Computed values

Calculations on Sn at the Se position (SnSe) in Zn4SeS3 in P-43m (chemically ordered alloy) with r²SCAN yield a r_min(Sn–S), charge state q = +4 of 2.53 Å, an off-centre displacement of the Sn atom at charge +4 of 1.74 Å, a r_min(Sn–Zn), charge state q = -2 of 2.43 Å and an off-centre displacement of the Sn atom at charge -2 of 0.01 Å. With HSE, we obtain for Sn at the S position (SnS) in zinc blende ZnS in F-43m a r_min(Sn–S), charge state q = +4 of 2.59 Å, an off-centre displacement of the Sn atom at charge +4 of 1.60 Å, a r_min(Sn–S), charge state q = +3 of 2.68 Å, an off-centre displacement of the Sn atom at charge +3 of 1.19 Å, a r_min(Sn–Zn), charge state q = +1 of 2.68 Å and an off-centre displacement of the Sn atom at charge +1 of 0.01 Å.